Calculated properties

1. cubic lead hafnate, at a pressure of 3 GPa: WC hole mass (harmonic mean over directions) 0.450 m_e
2. NaBr (sodium bromide) [Pm-3m, cubic]: DFT-LDA hole mass (harmonic mean over directions) 0.871 m_e